Calculated properties

Cu2Sb2SnSr [P-3m1, no. 164], P incorporated on the Sb sublattice (P_Sb), 1 in 8; hybrid DFT (HSE06); substitution energy 0.0 eV
Cu2In [Fd-3m, no. 227], Cd incorporated on the In sublattice (Cd_In), 1 in 8; PET-OMAD-S (machine-learned potential); substitution energy 0.0 eV